{"compound": "Ti2GaC MAX phase", "space_group": "P6_3/mmc, no. 194", "system": "dilute limit of Al doping", "method": "r2SCAN", "remark": "it replaces Ga; with a chemical potential of -0.89 eV for the replaced atom", "solution energy relative to the elemental solute [eV]": -0.60}